Formula, Symmetry, System, Method, Remark, Result
bare Cu(110), -, "etch step CCl4(g) → CCl2 (on 2 Cu) + 2 Cl (each on 2 Cu), where the CCl2 is held only through its Cl, with no bond from its C to the surface (CCl4 breaking its C-Cl bond), 1.08 nm² cell", rev-vdW-DF2//r²SCAN+rVV10, not checked against measurements; a far lower form of the product probably exists; a structure isn't fully relaxed, reaction energy with the separated reactants as the zero of energy -2.07 eV
wurtzite GaN, P63mc, "interstitial Cu, charge +1, atom: Ga with 4 N at 1.90 to 2.05 Å and 1 Cu at 2.37 Å, 2.4 Å from the defect", PBEsol ΔSCF on r²SCAN geometries, "such values missed their lab check, which had only other elements", Ga 2p binding energy shift with respect to the pristine bulk 0.64 eV
amorphous SiO2 with 4.1 OH per nm², -, "reaction O-H* + WF6 → O-WF5* + HF at a full inhibitor layer of (dimethylamino)trimethylsilane (bound by SiMe3(NMe2) + H* → SiC3H9* + C2H7N; 2.8 per nm²), less one molecule per cell,, 1.45 nm² cell, gas at 10 Pa", transition-state theory on optB88-vdW//r²SCAN+rVV10, not checked against measurements; one patch of a glass that a learned potential made; the slab has a lower form; with estimated vibrations, "base-10 logarithm of the per-site net rate in s⁻¹ at 250 °C, assuming no competing reactions -6.4; base-10 logarithm of the per-site net rate in s⁻¹ at 400 °C, assuming no competing reactions -5.0; base-10 logarithm of the per-site net rate in s⁻¹ at 550 °C, assuming no competing reactions -4.1"
surface reaction CH2C(O)CHC(C)O_ads → CHC(O)CHC(C)O_ads + H_ads on single-crystal Mo(111), -, -, rev-vdW-DF2, this method missed its lab check, barrier height from the adsorbed reactant to the transition state 1.17 eV
amorphous InGaZnO4 (cooled at 3 K/ps), -, "Ga atom (bonded to 5 O; 3.58 Å from the defect) at an O vacancy (charge 0; the missing O was bonded to 3 In; nearest metals In at 1.7 Å, In at 2.1 Å, In at 2.4 Å, Ga at 2.9 Å and Ga at 3.5 Å)", r²SCAN, "such values missed their lab check; a learned potential made the glass; the sign means little, as η is near 1", ⁷¹Ga quadrupole coupling constant (C_Q) 7.3 MHz; asymmetry parameter of the nuclear quadrupole interaction 0.99
"In-Ga-Zn oxide (amorphous, 1:3:2 metal atomic ratio)", -, "Ga atom (bonded to 4 O; 3.38 Å from the defect) at an O vacancy (charge +2; the missing O was bonded to 1 Ga and 2 Zn; nearest metals Zn at 2.4 Å, Zn at 2.6 Å, Ga at 2.8 Å, Ga at 3.4 Å and Ga at 3.4 Å)", HSE06 on r²SCAN geometries, such values missed their lab check; a learned potential made the glass, ⁷¹Ga quadrupole coupling constant (C_Q) 10.2 MHz
"In-Ga-Zn oxide (amorphous, 1:1:2 metal atomic ratio)", -, "O atom (of a hydroxyl; neighbours Ga at 1.88 Å (which has 4 O), Zn at 1.99 Å (3 O); H at 0.983 Å; 0.98 Å from the defect) at an O vacancy holding two H (charge +2; as one H on metal and a hydroxyl; the missing O was bonded to 2 In and 2 Zn; nearest metals Zn at 1.8 Å, In at 2.1 Å, In at 2.4 Å, Zn at 3.0 Å and Ga at 3.4 Å)", HSE06 on r²SCAN geometries, "such values missed their lab check; a learned potential made the glass; the sign means little, as η is near 1", C_Q (e²qQ/h) of ¹⁷O 5.62 MHz; asymmetry parameter of the nuclear quadrupole interaction 0.86
CuAl2, I4/mcm, "free-standing 0.48 nm diameter [001] nanowire, 6 atoms per repeat, as Al4Cu2", RPBE on rescaled r²SCAN geometries, this method missed its lab check on elements' work functions; counted from a Fermi level inside its gap, electron work function 4.03 eV
Co_Ni at the Σ3 (111)[1-10] STGB in CsCl-type NiAl, -, one solute atom per 0.57 nm², r²SCAN, not checked against measurements, "solute-induced change in the work of separation per solute atom in the Rice-Wang model, lowest-energy site on either fracture surface (negative = embrittling) -0.06 eV; change in work of separation per unit area (solute at its most stable site on either fracture surface) -0.02 J/m²; free-surface segregation energy ΔE_seg^FS in NiAl, relative to the solute on a substitutional bulk site, for the most stable site on either fracture surface (negative = segregation favored) -0.11 eV"
gas-phase reaction Al(N(CH3)2)2(acac) → Al(CH3C(O)CHC(CH2)O)(N(CH3)2) + HN(CH3)2, -, acac: acetylacetonate, optB88-vdW//PBE0-D3(BJ), not checked against measurements, ΔrH(298 K) 180.5 kJ mol⁻¹
gaseous IrCl, -, name: iridium monochloride, binary-encounter-Bethe (BEB) theory on Hartree-Fock orbitals with an ωB97M-V threshold, not checked against measurements; its ionization threshold is unsure; Hartree-Fock's electronic state may differ from DFT's, maximum total electron-impact ionization cross section 9.43 Å²; E(σ_max) for electron-impact ionization 70 eV
amorphous LaAlO3 with one added Mg atom, -, "charge +2, mean over cells", r²SCAN, a learned potential made the glass, q_Bader(Mg) at the migration saddle 1.73 e; M_tot at the migration TS 0 μB; distance between Mg and the closest neighboring atom in the activated state of migration 1.88 Å; transition-state strain energy of the glass matrix for migration 4.70 eV
the reaction 2 RuCl4(g) + 7/2 Si2H6(g) → Ru2Si3(s) + 4 SiCl2(g) + 21/2 H2(g), -, -, RPBE//rev-vdW-DF2, "this method missed its lab check, putting depositions too far uphill", electronic reaction energy ΔEr -7.19 eV; ΔG at 200 °C with each gas at 1 bar -12.50 eV; ΔG at 300 °C with each gas at 1 bar -13.49 eV; ΔG at 400 °C with each gas at 1 bar -14.49 eV
ZrHfO4, #7, "oxygen divacancy, an ordered alloy, in its lowest form at each charge", r²SCAN, not checked against measurements, "Ω_rel for q = +2 with EF at the valence-band maximum -2.1 Å³; relaxation volume for q = +2, EF at the CBM 2.1 Å³; biaxial strain coefficient of the formation energy ((001) plane, tensile strain positive) in charge state +2, Fermi energy at the valence-band maximum 50 meV/%; strain derivative of the defect formation energy under uniaxial tension along [100], charge state +2, Fermi level at the VBM 7 meV/%"
the gas-phase reaction Al(CH3CH(CH2)CH3)2(iPr-amd) → Al(CH3CH(CH2)CH3)(iPr-amd) + CH3CH(CH2)CH3, -, "iPr-amd: N,N'-diisopropylacetamidinate", r²SCAN-D4//PBE0-D3(BJ), not checked against measurements, ΔrH(298 K) 312.7 kJ mol⁻¹
the reaction SiH3I* → SiH3* + I* on Si-terminated ZrSi2(021) (axes c < a < b), -, -, optB88-vdW//rev-vdW-DF2, not checked against measurements, reaction energy for separately adsorbed reactants and products -1.73 eV
"O vacancy next to 2 substitutional N on 2 neighboring O sites, near the interface of amorphous Al2O3 on amorphous InGaZn4O7", -, 0.1 Å into the amorphous Al2O3 from interface 1, HSE06, one site in one model; one charge is only metastable; the defect moves or rebonds away from this site; includes a wider rearrangement of the stack; this method missed its lab check, "ε(+2/+1) − E_VBM, a-InGaZn4O7 2.56 eV"
Ru-substituted Ir(100) (one host atom replaced in the top layer), -, -, BEEF-vdW on rescaled rev-vdW-DF2 geometries, "the same calculation in rev-vdW-DF2 missed its lab check on pure metals; the real surface reconstructs, unlike this one", "ΔE_sub (Ru from Ru(s), Ir to Ir(s)) 0.11 eV; energy change on moving the impurity to this site from an equivalent site 3.8 Å below the surface 0.22 eV"
C, #227, "(111) ISF, with 10×10²⁰ free electrons per cm³", PBEsol on r²SCAN geometries, not checked against measurements, fault energy per unit area 296 mJ/m²
oxygen vacancy in amorphous In–Ga–Zn–O (In:Ga:Zn = 2:1:1), -, 171-atom sample no. 3, HSE06 + transition-state theory with r²SCAN prefactors, a learned potential made the glass; not checked against measurements, "log D (base 10, D in cm²/s) for the +2 charge state at 100 °C -17.7; log D (base 10, D in cm²/s) for the +2 charge state at 200 °C -14.0; log D (base 10, D in cm²/s) for the +2 charge state at 300 °C -11.6; log D (base 10, D in cm²/s) for the +2 charge state at 400 °C -9.9"
N on Se's site beside a vacancy of Se across the layer in free-standing monolayer 2H-WSe2, -, -, rev-vdW-DF2, not checked against measurements, ΔHf(q = 0) vs N2 gas and solid Se 3.19 eV
"3C-SiC:Sb (F-43m, [Sb] = 1.8×10²¹ cm⁻³, 3.7% of Si sites)", -, "periodic array of neutral dopants, at the undoped r2SCAN lattice, no spin-orbit coupling", HSE06 on r²SCAN geometries, not checked against measurements, n/ND 1; theoretical intrinsic band gap of the host material 2.224 eV
Dy-doped polar orthorhombic ZrO2 (Pca2₁) with Dy on 18.8% of cation sites and charge-compensating vacancies on 4.69% of O sites, -, "stress-free, one quasi-random Zr26Dy6O61 cell", r²SCAN+rVV10, the polar phase is strongly distorted; a more distorted form of the stress-free polar phase is lower, average volume per cation 34.78 Å³; mean anion polar displacement (fluorite reference) 0.182 Å
m-HfO2, -, "Re incorporated on the Hf sublattice, net spin 2 μB at charge +1 and 3 μB at charge 0", HISS, a lower electronic state was found; such values missed their lab check, "vertical luminescence energy for conduction-band electron capture, initial defect charge +1 1.43 eV; vertical defect-to-conduction-band transition energy, initial charge 0 4.79 eV"
the reaction Ru(Me-amd)* + O* → Ru* + CH3NC(CH3)(O)NCH3* on Ru(10-11), -, "Me-amd: N,N'-dimethylacetamidinate", r²SCAN+rVV10//rev-vdW-DF2, the same calculation in rev-vdW-DF2 missed its lab check, "ETS − EIS, with the reactants adsorbed separately as the initial state 2.38 eV"
the reaction CCN* → C2* + N* on Ni-terminated δ-Ni2Si(100) (axes b < a < c), -, -, rev-vdW-DF2, not checked against measurements, reaction energy for separately adsorbed reactants and products 0.11 eV
epsilon-Cu3Sn, Pmmn, with the a axis shorter than b, RPBE + Boltzmann transport, the same calculation in r2SCAN missed its lab check, "ρa(673 K), phonon-limited 15.2 μΩ·cm; ρb(673 K), phonon-limited 17.5 μΩ·cm; c-axis phonon-limited resistivity at 673 K 19.0 μΩ·cm; directionally averaged electron-phonon resistivity at 673 K 17.1 μΩ·cm"
one Pd atom on free-standing monolayer 1H-TaS2 with one S vacancy in the upper face, -, at the transition state for passing through, rev-vdW-DF2, -, "signed height from the midplane of the layer, positive above 0.16 Å; net Bader charge of Pd -0.15 e; m_Hirshfeld(Pd) 0.00 μB; total magnetic moment 0 μB; minimum Pd–S separation 2.30 Å; minimum Pd–Ta separation 2.68 Å"
Se vacancy in freestanding monolayer 1T-HfSe2, -, -, HSE06, "a shallow level, mostly set by the cell's size; depends on the cell's size; such values missed their lab check", (2+/+) thermodynamic transition level above the valence band edge 0.84 eV; (2+/+) thermodynamic transition level below the conduction band edge 0.53 eV; charge-state transition energy E(+2/+1) on the absolute vacuum scale -5.30 eV; (+/0) thermodynamic transition level above the valence band edge 1.14 eV; (+/0) thermodynamic transition level below the conduction band edge 0.22 eV; charge-state transition energy E(+1/0) on the absolute vacuum scale -5.00 eV
SnNi2Li, #225, r2SCAN structure, HSE06 + Boltzmann transport with a constant mean free path, the same calculation in r2SCAN missed its lab check; the lattice has imaginary phonons at 295 K in one or more functionals, effective carrier density derived from the magnitude of the averaged Hall coefficient at 295 K 65.9 ×10²² cm⁻³; Hall-effect mobility at 295 K per nm of carrier mean free path 0.129 cm² V⁻¹ s⁻¹
gas-phase dissociative electron attachment e⁻ + Zn(tBu)2 → Zn(tBu)⁻ + tBu, -, -, r²SCAN-D4//ωB97X-D3(BJ), not checked against measurements, "Eth (thermochemical, 0 K) 1.30 eV"
"In-Ga-Zn oxide (amorphous, 1:4:1 metal atomic ratio)", -, metal atom (of those within 4 Å) whose 1s level changes most at interstitial H (charge +1), LAK on r²SCAN geometries, such values missed their lab check; a learned potential made the glass; some sites include a lasting rearrangement of the glass, "magnitude of the ⁷¹Ga quadrupole coupling constant C_Q, averaged over 7 sites where the metal is Ga 19.0 MHz; lowest gallium-71 quadrupolar coupling magnitude C_Q across 7 sites where the atom is gallium 10.6 MHz; greatest absolute value of e²qQ/h (C_Q) for ⁷¹Ga among 7 such sites occupied by gallium 26.6 MHz; std. dev. (1σ) of abs(C_Q) for ⁷¹Ga over 7 sites where the atom is Ga 5.2 MHz"